Computed values

[PBE+D3(BJ)] Ga3InTe2Se2 [No. 156], Pb atom occupying a Ga lattice site (site 2 of 3), sublattice concentration 1/12: substitutional energy = 1.14 eV